Computed values

| crystal | symmetry | method | average Bader volume per Sc atom [Å³] | average Bader volume per Rh atom [Å³] | average Bader volume per Al atom [Å³] | average Bader volume per B atom [Å³] |
|---|---|---|---|---|---|---|
| AlRh₅Sc₂B₂ | P4/mbm, No. 127 | r²SCAN | 9.7 | 18.0 | 6.3 | 7.4 |